{"formula": "Pd2AsTe", "sg": "P21/c, monoclinic", "case": "(010) slab, film thickness 9.7 Å", "xc": "r²SCAN", "work function Φ [eV]": 5.00}
{"formula": "BaRuRhP2", "sg": "I-4m2", "case": "(100) surface, 7.9 Å film", "xc": "r²SCAN", "work function Φ [eV]": 4.06}